formula & space group & system & theory & remark & result \\
\hline
ordered Hf$_{0.75}$Ti$_{0.25}$Se$_2$ & R$\bar{3}$m & two-dimensional structure, number of layers: 1 & HSEsol & - & calculated smallest direct gap 0.815 eV \\
WMo$_2$VSe$_8$ & P3m1 & Ta$_{\mathrm{Mo}}$ defect (site 2 of 2), substituted fraction x = 1/6 & r²SCAN+rVV10 & - & a-axis length 3.325 Å; c-axis lattice parameter 25.95 Å; average distance from the impurity site to the 6 nearest atoms 2.563 Å; volumetric strain based on volume per atom 0.374 % \\
SnSi$_5$ & Cmc2$_1$ & V$_{\mathrm{Si}}$ (q = 0) defect (site 3 of 5), 36-atom supercell & PBEsol & doubtful: a label or description may not fit the structure that was computed & near-Fermi-level density of states (DOS, window half-width ≈ 0.4 eV) 0.200 states/eV per atom \\
Rh$_8$In & I4/mmm & - & LDA & - & E$_f$ -0.01 eV per atom \\
LaPdSi & P2$_1$3 & - & optB88-vdW & doubtful: it includes the strain energy of another functional's geometry & E$_f$ -0.90 eV per atom \\
MgCdHf2Ti2O10 & Cm & - & PBEsol & - & calculated band gap 3.13 eV \\
hexagonal WO3 & P6/mmm & Ag substituting for W, 11.1% Ag & r2SCAN & - & a-axis length 7.384 Å; c-axis lattice parameter 3.801 Å; average distance from the impurity site to the 6 nearest atoms 1.961 Å; volumetric strain based on volume per atom 0.102 % \\
SrRu$_2$IrGa$_4$ & R$\bar{3}$m & Ni$_{\mathrm{Ir}}$ defect, substituted fraction x = 1/4 & PBEsol & - & near-Fermi-level density of states (DOS, window half-width ≈ 0.4 eV) 0.519 states/eV per atom \\
Sr2PdGa10 & I4/mmm & - & HSE06 & - & calculated band gap 0.00 eV \\
U$_2$Fe$_2$Sn & P4/mbm & (100) surface plane, 3.6 Å slab & LDA & - & vacuum work function 3.34 eV \\
MoSSe & R3m & two-dimensional structure, number of layers: 4 & HISS & doubtful & E$_{vac}$ − E$_{VBM}$ 5.14 eV \\
MgV4AlC2 & P-6m2 & (11-20) surface, 7.3 Å film & HSE06 & - & calculated band gap 0.00 eV \\
ordered HgSe$_{0.5}$Te$_{0.5}$ & P$\bar{4}$m2 & (100) surface plane, 15.7 Å slab & r2SCAN & - & surface energy per unit area 0.16 J/m2 \\
ScNiAlN & P4/nmm & (100) surface plane, 8.3 Å slab & r²SCAN+rVV10 & - & vacuum work function 3.69 eV \\
ZrV$_2$B$_2$ & I4/mmm & Nb$_{\mathrm{V}}$ defect, substituted fraction x = 1/10 & r2SCAN & - & near-Fermi-level density of states (DOS, window half-width ≈ 0.4 eV) 0.487 states/eV per atom \\
TaPt2 & I4/mmm & (110) surface, 4.8 Å film & MACE-MPA-0 (machine-learned potential) & - & surface energy per unit area 1.59 J/m2 \\